Computed values

According to B3LYP-D4/C-PCM, the first transition state for Y-O bond cleavage by F⁻ in the Y2O3 cluster model Y(OH)2(H2O)-OY(OH)2(H2O) in water (3 further explicit waters, etchant at 1 mol/L, a path on which the metal first binds the new group; at this point: Y-F forms) has an angle between the incoming and leaving groups at the reaction center of 74 deg.